Calculated properties

| formula | symmetry | system | theory | remark | As 3d core-level binding energy shift from the defect-free crystal [eV] | initial-state contribution to the As 3d core-level shift relative to the perfect crystal [eV] | screening contribution to the As 3d binding-energy shift with respect to the pristine crystal [eV] |
|---|---|---|---|---|---|---|---|
| zinc-blende gallium(III) arsenide | F-43m | complex formed by a C-on-As substitution and an As vacancy (CAs–VAs), charge +2, atom: As with 4 Ga at 2.39 to 2.50 Å, 4.0 Å from the defect | r²SCAN ΔSCF | such values missed their lab check; one k-point can split like atoms by about 0.3 eV | 0.58 | 0.60 | -0.02 |